Q: What does HISS give for an N vacancy near the interface of Al2O3 on Al0.25Ga0.75N(0001) (4.0 Å into the Al0.25Ga0.75N from interface 1, the Ga face, (0001), of Al0.25Ga0.75N against Al2O3) (remark: one site in one model; the same calculation in HSE06 missed its lab check)?
A: The E(+3/+1) − EV, with EV of Al₀.₂₅Ga₀.₇₅N is 1.04 eV, the E(+1/0) − EV, with EV of Al₀.₂₅Ga₀.₇₅N is 3.86 eV and the E(0/-1) − EV, with EV of Al₀.₂₅Ga₀.₇₅N is 4.12 eV.